Relaxed structures from a DFT study of these cases:
- the reaction Pd* + DME(g) → Pd(DME)* (DME = 1,2-dimethoxyethane) at a top Pd atom (originally bonded to 4 Cl) on α-PdCl2(110)
- the reaction Pd(DME)* + 2 Cl* → Pd vacancy + PdCl2(DME)(g) (DME = 1,2-dimethoxyethane) at a top Pd atom (originally bonded to 4 Cl) on α-PdCl2(110)
- the reaction Pd* + 2 Cl* → Pd vacancy + PdCl2(g) at a top Pd atom (originally bonded to 4 Cl) on α-PdCl2(110)
- the reaction Pd* + 2 Cl* + DME(g) → Pd vacancy + PdCl2(DME)(g) (DME = 1,2-dimethoxyethane) at a top Pd atom (originally bonded to 4 Cl) on α-PdCl2(110)
- the vacancy left by removing a top Pd atom (originally bonded to 4 Cl) and 2 Cl on α-PdCl2(110)
- the etch reaction PdCl2(s) + DME(g) → PdCl2(DME)(g) (DME = 1,2-dimethoxyethane) of bulk PdCl2 (Pnnm)
- a top Pd atom (originally bonded to 4 Cl) carrying 1 DME (DME = 1,2-dimethoxyethane) on α-PdCl2(110)

They can include metastable forms and reference structures, such as a clean host or a free molecule. Learned potentials proposed many of the starting structures, and made any amorphous part.

A slab (C4Cl48H10O2Pd24), relaxed in r2SCAN+rVV10 with the first 20 atoms held:
88
Lattice="13.2985 0 0 6.4494 11.6299 0 0 0 30" pbc="T T F"
Cl 9.604 1.729 6
Cl 7.892 4.637 6
Cl 6.179 7.544 6
Cl 17.766 10.452 6
Cl 6.134 1.641 6.928
Cl 4.422 4.548 6.93
Cl 16.008 7.456 6.928
Cl 14.296 10.364 6.93
Pd 11.44 0.853 7.105
Pd 3.921 2.296 7.088
Pd 9.727 3.76 7.105
Pd 15.507 5.203 7.088
Pd 8.015 6.668 7.105
Pd 13.795 8.111 7.088
Pd 6.303 9.575 7.104
Pd 12.083 11.018 7.088
Cl 3.413 0.039 7.16
Cl 1.701 2.946 7.162
Cl 13.287 5.854 7.16
Cl 11.575 8.761 7.162
Cl 0.019 -0.001 8.148
Cl 9.892 5.815 8.149
Cl 11.593 2.901 8.164
Cl 8.158 8.709 8.179
Cl 8.516 1.087 9.518
Cl 6.85 4.032 9.461
Cl 16.734 9.836 9.464
Cl 5.075 6.891 9.567
Cl 3.413 3.942 10.408
Cl 14.993 6.861 10.448
Cl 13.278 9.756 10.445
Cl 5.12 1.036 10.471
Pd 10.402 0.241 10.561
Pd 2.902 1.692 10.581
Pd 8.686 3.148 10.558
Pd 14.498 4.603 10.583
Pd 6.967 6.048 10.594
Pd 12.775 7.501 10.595
Pd 5.255 8.955 10.593
Pd 11.063 10.411 10.589
Cl 13.986 2.35 10.666
Cl 12.281 5.245 10.738
Cl 10.554 8.156 10.714
Cl 8.847 11.063 10.73
Cl 8.869 5.202 11.616
Cl 18.737 11.028 11.611
Cl 10.516 2.273 11.666
Cl 7.062 8.062 11.735
Cl 5.873 3.419 12.902
Cl 15.733 9.255 12.908
Cl 7.48 0.461 13.03
Cl 3.966 6.23 13.101
Cl 2.488 3.272 13.901
Cl 13.957 6.343 13.941
Cl 4.035 0.408 14.021
Pd 1.82 1.11 13.985
Cl 12.893 1.757 14.035
Pd 11.748 6.826 14.044
Cl 12.205 9.109 13.96
Pd 7.65 2.521 14.059
Pd 5.876 5.396 14.094
Pd 17.466 8.301 14.098
Pd 9.99 9.775 14.075
Pd 15.81 11.245 14.064
Cl 9.499 7.513 14.245
Cl 7.772 10.445 14.243
Cl 11.24 4.59 14.321
Cl 7.763 4.56 15.152
Cl 17.648 10.356 15.165
Cl 9.395 1.592 15.286
Cl 5.858 7.34 15.362
Pd 12.9 3.521 15.463
H 15.106 5.101 16.174
H 13.581 0.659 16.485
H 13.159 6.935 16.465
O 14.329 2.548 16.677
H 11.613 6.179 16.943
O 13.216 4.923 17.023
C 14.657 4.861 17.142
C 12.675 6.25 17.162
C 0.745 1.264 17.259
H 1.686 0.805 17.571
H 2.743 3.272 17.58
C 14.964 3.459 17.592
H 14.988 5.581 17.895
H 13.369 1.384 18.111
H 12.832 6.563 18.196
H 14.561 3.284 18.595

A slab (C4Cl48H10O2Pd24), relaxed in r2SCAN+rVV10 with the first 20 atoms held:
88
Lattice="13.2985 0 0 6.4494 11.6299 0 0 0 30" pbc="T T F"
Cl 9.604 1.729 6
Cl 7.892 4.637 6
Cl 6.179 7.544 6
Cl 17.766 10.452 6
Cl 6.134 1.641 6.928
Cl 4.422 4.548 6.93
Cl 16.008 7.456 6.928
Cl 14.296 10.364 6.93
Pd 11.44 0.853 7.105
Pd 3.921 2.296 7.088
Pd 9.727 3.76 7.105
Pd 15.507 5.203 7.088
Pd 8.015 6.668 7.105
Pd 13.795 8.111 7.088
Pd 6.303 9.575 7.104
Pd 12.083 11.018 7.088
Cl 3.413 0.039 7.16
Cl 1.701 2.946 7.162
Cl 13.287 5.854 7.16
Cl 11.575 8.761 7.162
Cl 11.601 2.907 8.151
Cl 9.884 5.81 8.16
Cl 8.17 8.717 8.164
Cl 6.462 11.624 8.157
Cl 8.553 1.108 9.502
Cl 6.828 4.012 9.518
Cl 5.115 6.911 9.521
Cl 16.705 9.826 9.513
Cl 3.407 3.95 10.386
Cl 13.28 9.769 10.443
Cl 5.124 1.045 10.506
Pd 14.49 4.605 10.547
Cl 14.995 6.863 10.454
Pd 10.415 0.247 10.576
Pd 2.904 1.698 10.57
Cl 13.985 2.349 10.617
Pd 8.699 3.154 10.578
Pd 6.98 6.056 10.593
Pd 12.777 7.513 10.58
Pd 5.267 8.961 10.586
Pd 11.065 10.42 10.605
Cl 12.275 5.259 10.713
Cl 10.559 8.165 10.709
Cl 8.851 11.075 10.769
Cl 10.571 2.302 11.633
Cl 8.844 5.195 11.664
Cl 7.122 8.1 11.674
Cl 18.723 11.007 11.651
Cl 7.536 0.506 12.984
Cl 5.797 3.397 13.011
Cl 4.073 6.3 13.013
Cl 15.672 9.219 13.006
Cl 2.385 3.337 13.818
Pd 1.884 1.096 14.048
Cl 12.969 1.742 14.011
Cl 13.967 6.273 13.956
Cl 12.258 9.178 13.98
Cl 4.11 0.454 14.142
Pd 7.672 2.543 14.063
Pd 13.473 4.004 14.061
Pd 5.929 5.435 14.088
Pd 11.754 6.917 14.074
Pd 17.517 8.344 14.085
Pd 10.043 9.828 14.136
Pd 15.836 11.271 14.059
Cl 9.537 7.572 14.241
Cl 11.264 4.67 14.285
Cl 7.835 10.484 14.362
Cl 9.518 1.674 15.158
Cl 7.754 4.555 15.208
Cl 6.017 7.445 15.233
Cl 17.64 10.372 15.199
H 16.287 5.594 15.769
O 14.683 4.819 16.732
H 12.887 0.879 16.847
C 16.001 5.325 16.785
O 12.599 2.873 16.996
H 1.063 1.781 17.247
H 3.404 4.571 17.166
C 13.281 1.712 17.426
H 12.157 4.779 17.419
H 16.058 6.217 17.422
C 12.763 3.983 17.857
C 14.19 4.461 18.003
H 13.108 1.523 18.494
H 14.829 3.689 18.457
H 14.197 5.329 18.681
H 12.371 3.751 18.859

A slab (C4Cl48H10O2Pd24), relaxed in r2SCAN+rVV10 with the first 20 atoms held:
88
Lattice="13.2985 0 0 6.4494 11.6299 0 0 0 30" pbc="T T F"
Cl 9.604 1.729 6
Cl 7.892 4.637 6
Cl 6.179 7.544 6
Cl 17.766 10.452 6
Cl 6.134 1.641 6.928
Cl 4.422 4.548 6.93
Cl 16.008 7.456 6.928
Cl 14.296 10.364 6.93
Pd 11.44 0.853 7.105
Pd 3.921 2.296 7.088
Pd 9.727 3.76 7.105
Pd 15.507 5.203 7.088
Pd 8.015 6.668 7.105
Pd 13.795 8.111 7.088
Pd 6.303 9.575 7.104
Pd 12.083 11.018 7.088
Cl 3.413 0.039 7.16
Cl 1.701 2.946 7.162
Cl 13.287 5.854 7.16
Cl 11.575 8.761 7.162
Cl 11.589 2.9 8.167
Cl 9.887 5.811 8.158
Cl 8.163 8.713 8.174
Cl 6.461 11.623 8.16
Cl 8.549 1.108 9.532
Cl 6.863 4.038 9.491
Cl 5.12 6.912 9.535
Cl 16.729 9.85 9.499
Cl 3.376 3.927 10.323
Cl 13.246 9.744 10.398
Cl 5.092 1.026 10.479
Cl 14.964 6.846 10.458
Pd 10.409 0.248 10.613
Pd 2.872 1.682 10.584
Cl 13.954 2.333 10.634
Pd 8.699 3.155 10.601
Pd 14.466 4.582 10.559
Pd 6.983 6.062 10.609
Pd 12.745 7.49 10.58
Pd 5.265 8.966 10.603
Pd 11.034 10.403 10.602
Cl 10.529 8.146 10.728
Cl 12.255 5.238 10.779
Cl 8.827 11.059 10.818
Cl 10.524 2.283 11.719
Cl 8.857 5.204 11.678
Cl 7.091 8.088 11.73
Cl 18.711 10.999 11.69
Cl 7.419 0.454 12.94
Cl 5.772 3.403 12.872
Cl 15.629 9.202 12.885
Cl 3.987 6.261 12.952
Cl 2.359 3.327 13.732
Cl 13.841 6.346 13.908
Cl 12.157 9.264 13.937
Pd 7.558 2.496 14.003
Pd 5.847 5.401 14.013
Pd 17.439 8.311 14.007
Pd 15.715 11.212 14.013
Cl 4.024 0.513 14.122
Pd 1.773 1.167 14.067
Cl 12.873 1.719 14.129
Pd 11.641 7.027 14.11
Pd 9.938 9.908 14.196
Cl 9.435 7.642 14.365
Cl 11.258 4.772 14.486
Cl 7.746 10.536 14.498
Cl 7.675 4.52 15.137
Cl 9.289 1.557 15.223
Cl 5.887 7.385 15.224
Cl 17.522 10.316 15.16
Pd 13.324 4.779 15.472
H 15.982 6.474 15.611
O 15.186 4.791 16.435
H 11.863 1.884 16.478
H 14.415 2.244 16.496
C 16.011 5.957 16.566
H 3.735 5.636 16.775
H 10.91 3.313 16.972
O 12.927 3.556 17.124
C 11.771 2.693 17.202
C 14.174 2.869 17.364
H 15.634 6.603 17.364
C 15.196 3.944 17.59
H 2.896 3.509 17.695
H 11.71 2.316 18.224
H 14.068 2.244 18.255
H 14.952 4.54 18.477

A slab (C4Cl48H10O2Pd24), relaxed in r2SCAN+rVV10 with the first 20 atoms held:
88
Lattice="13.2985 0 0 6.4494 11.6299 0 0 0 30" pbc="T T F"
Cl 9.604 1.729 6
Cl 7.892 4.637 6
Cl 6.179 7.544 6
Cl 17.766 10.452 6
Cl 6.134 1.641 6.928
Cl 4.422 4.548 6.93
Cl 16.008 7.456 6.928
Cl 14.296 10.364 6.93
Pd 11.44 0.853 7.105
Pd 3.921 2.296 7.088
Pd 9.727 3.76 7.105
Pd 15.507 5.203 7.088
Pd 8.015 6.668 7.105
Pd 13.795 8.111 7.088
Pd 6.303 9.575 7.104
Pd 12.083 11.018 7.088
Cl 3.413 0.039 7.16
Cl 1.701 2.946 7.162
Cl 13.287 5.854 7.16
Cl 11.575 8.761 7.162
Cl 0.019 0.001 8.149
Cl 9.891 5.817 8.147
Cl 11.593 2.898 8.165
Cl 8.156 8.708 8.183
Cl 8.519 1.085 9.524
Cl 6.861 4.03 9.464
Cl 16.745 9.833 9.459
Cl 5.074 6.886 9.578
Cl 14.982 6.868 10.336
Cl 5.107 1.045 10.444
Cl 3.408 3.952 10.491
Cl 13.273 9.769 10.489
Pd 10.407 0.235 10.562
Pd 2.893 1.701 10.612
Pd 8.694 3.145 10.566
Pd 14.489 4.616 10.571
Cl 12.266 5.253 10.614
Pd 6.968 6.044 10.602
Pd 12.77 7.511 10.565
Pd 5.259 8.951 10.601
Pd 11.056 10.42 10.603
Cl 8.838 11.07 10.717
Cl 13.983 2.368 10.773
Cl 10.553 8.168 10.77
Cl 8.873 5.203 11.619
Cl 18.743 11.027 11.613
Cl 10.522 2.26 11.675
Cl 7.058 8.051 11.755
Cl 5.859 3.43 12.902
Cl 15.735 9.273 12.893
Cl 7.462 0.471 13.034
Cl 3.938 6.229 13.117
Cl 13.931 6.4 13.69
Cl 4.019 0.405 13.99
Pd 11.741 6.851 14.014
Pd 1.803 1.095 14.065
Pd 7.633 2.529 14.064
Cl 2.478 3.263 14.109
Cl 11.259 4.595 14.089
Pd 5.853 5.4 14.105
Pd 17.445 8.305 14.105
Cl 12.201 9.129 14.064
Pd 9.982 9.773 14.123
Pd 15.797 11.256 14.062
Cl 12.875 1.71 14.216
Cl 7.756 10.429 14.227
Cl 9.506 7.515 14.379
Cl 7.75 4.57 15.155
Cl 17.635 10.363 15.159
Cl 9.372 1.598 15.294
Pd 12.884 3.663 15.373
Cl 5.818 7.333 15.388
H 14.981 5.48 15.898
O 13.088 5.376 16.555
H 2.325 1.572 16.826
H 0.638 0.987 16.859
C 14.498 5.368 16.868
O 14.131 3.011 16.976
C 1.339 1.705 17.277
H 11.197 5.551 17.259
H 2.676 3.899 17.352
C 14.911 4.075 17.544
H 14.727 6.235 17.494
C 12.198 5.48 17.677
H 12.441 6.392 18.227
H 12.276 4.604 18.326
H 1.391 1.596 18.364
H 14.731 4.074 18.625

A molecule (C4Cl2H10O2Pd), relaxed in r2SCAN+rVV10:
19
C4Cl2H10O2Pd
Pd 0.834 1.373 0.211
Cl 0.258 3.51 0.465
Cl 3.004 1.855 0.355
O -1.195 0.693 0.086
C -2.209 1.524 -0.505
C -1.156 -0.616 -0.49
C -0.062 -1.383 0.194
O 1.175 -0.722 -0.09
C 2.301 -1.377 0.519
H -2.133 2.49 -0.018
H -2.028 1.633 -1.576
H -3.183 1.063 -0.325
H -0.963 -0.54 -1.566
H -2.12 -1.11 -0.328
H -0.225 -1.41 1.278
H -0.021 -2.406 -0.193
H 2.176 -1.405 1.604
H 3.172 -0.783 0.265
H 2.375 -2.388 0.114

A molecule (C4Cl2H10O2Pd), relaxed in r2SCAN+rVV10:
19
C4Cl2H10O2Pd
Pd -1.296 1.005 -0.508
Cl -3.512 0.802 -0.478
Cl -1.346 2.498 -2.161
O 0.847 1.018 -0.349
C 1.665 1.28 -1.501
C 1.211 -0.195 0.32
C 0.287 -0.34 1.501
O -1.084 -0.404 1.078
C -1.554 -1.732 0.785
H 1.29 2.199 -1.939
H 2.701 1.388 -1.175
H 1.572 0.465 -2.222
H 2.25 -0.122 0.658
H 1.122 -1.038 -0.375
H 0.357 0.542 2.14
H 0.535 -1.231 2.082
H -0.949 -2.198 0.003
H -2.577 -1.612 0.441
H -1.518 -2.325 1.701

A molecule (C4Cl2H10O2Pd, net moment 2 μB), relaxed in r2SCAN+rVV10:
19
C4Cl2H10O2Pd
Pd -1.471 -0.231 1.1
Cl -0.43 -1.895 2.339
Cl -3.668 0.099 0.63
O 0.629 0.793 1.001
C 1.396 0.915 2.203
C 1.333 0.083 -0.017
C 0.476 0.095 -1.251
O -0.712 -0.65 -0.977
C -1.648 -0.617 -2.06
H 0.777 1.459 2.912
H 1.634 -0.071 2.604
H 2.307 1.48 1.992
H 1.524 -0.943 0.318
H 2.285 0.584 -0.224
H 0.211 1.123 -1.526
H 1.008 -0.375 -2.085
H -1.974 0.407 -2.254
H -2.501 -1.215 -1.754
H -1.176 -1.041 -2.95

A molecule (C4Cl2H10O2Pd, net moment 2 μB), relaxed in r2SCAN+rVV10:
19
C4Cl2H10O2Pd
Pd -1.3 -0.662 -1.24
Cl -0.846 -2.488 0.162
Cl -1.8 -0.916 -3.432
O -1.128 0.63 0.692
C -1.897 0.243 1.836
C 0.27 0.691 0.975
C 0.949 1.161 -0.286
O 0.744 0.245 -1.371
C 1.748 -0.781 -1.468
H -1.759 0.981 2.63
H -1.6 -0.751 2.173
H -2.938 0.229 1.52
H 0.449 1.411 1.783
H 0.621 -0.299 1.286
H 0.512 2.106 -0.612
H 2.021 1.296 -0.12
H 1.461 -1.405 -2.31
H 2.714 -0.306 -1.658
H 1.779 -1.386 -0.562
